{"formula": "amorphous La0.7Ta0.3O1.8 on 4H-SiC", "xc": "r2SCAN with hybrid band edges", "remark": "a learned potential made the glass", "valence band offset of 4H-SiC with respect to La0.7Ta0.3O1.8 [eV]": 2.105}
{"formula": "crystalline Pt3Hf/a-HfO2 interface, with 7 interfacial O atoms per nm²", "xc": "r2SCAN with HSE06 band edges", "remark": "a learned potential made the glass; doubtful", "p-type barrier height [eV]": 2.633}
{"formula": "Ir3Ta/a-ZrO2 interface", "xc": "r2SCAN with HSE06 band edges", "remark": "a learned potential made the glass; doubtful", "p-type barrier height [eV]": 3.40}
{"formula": "ZrSi2(010) deposited on Bi4Ge3O12(100)", "xc": "r2SCAN+rVV10 with HSE06 band edges", "remark": "this method failed a lab check: a barrier's change between two metals on one substrate", "p-type barrier height [eV]": 2.82}
{"formula": "MgPd(110) deposited on Bi2SiO5(110)", "xc": "r2SCAN+rVV10 with HSE06 band edges", "remark": "this method failed a lab check: a barrier's change between two metals on one substrate", "p-type barrier height [eV]": 3.54}
{"formula": "AlRh/a-SiO2 interface", "xc": "r2SCAN with HSE06 band edges", "remark": "a learned potential made the glass; doubtful", "p-type barrier height [eV]": 5.042}
{"formula": "film of a-Zn0.6Ba0.4O on GaN", "xc": "r2SCAN with hybrid band edges", "remark": "a learned potential made the glass", "valence band offset of GaN with respect to Zn0.6Ba0.4O [eV]": 0.292}
{"formula": "Hf3In/a-ZrO2 interface", "xc": "r2SCAN with HSE06 band edges", "remark": "a learned potential made the glass; doubtful", "p-type barrier height [eV]": 4.267}